Computed values

| Formula | Symmetry | System | Functional | Result |
|---|---|---|---|---|
| TiTaNb₅N₇ | I4mm, tetragonal | - | r2SCAN | electronic density of states near the Fermi level (within about 0.4 eV) 0.429 states/eV per atom |
| Sb₂PI | R-3m, rhombohedral | at p = 4.5 GPa | PBE | V/N 25 Å3/atom |
| TiSiC₂ | Cm, monoclinic | (001)-plane biaxial strain: +1.2% | PBE | calculated band gap 1.0 eV |
| La₂LuAl₃O₉ | Cmmm, orthorhombic | - | r2SCAN | effective mass of electrons 0.53 m_0 |